{"compound": "Ga2Bi2Te5", "space_group": "P-3m1", "method": "rev-vdW-DF2", "crystallographic density Dx [g/cm^3]": 6.63, "decomposition energy (negative if stable) [meV per atom]": 18}
{"compound": "SnPo", "space_group": "P6_3/mmc", "method": "r2SCAN+rVV10", "crystallographic density Dx [g/cm^3]": 7.94, "decomposition energy (negative if stable) [meV per atom]": 53, "cohesive energy (E_coh) [eV atom⁻¹]": 3.05, "electronic density of states at the Fermi level N(EF) [per eV per atom]": 0.22}